Calculated properties

Q: What does LAK on r2SCAN geometries give for an O atom (bonded to 1 Ga and 2 Zn; 2.85 Å from the defect) at an O vacancy holding one H (charge -1; as H on metal; the missing O was bonded to 1 In, 1 Ga and 1 Zn; nearest metals Zn at 1.6 Å, Ga at 2.0 Å, In at 2.5 Å, Ga at 3.2 Å and Zn at 3.7 Å) in amorphous InGaZnO4 of low density (4.75 g/cm³) (remark: such values missed their lab check; a learned potential made the glass; metals trap two of the electrons, and in HSE06 such forms are almost never as stable as charge +1)?
A: The ¹⁷O QCC (C_Q) is 3.89 MHz.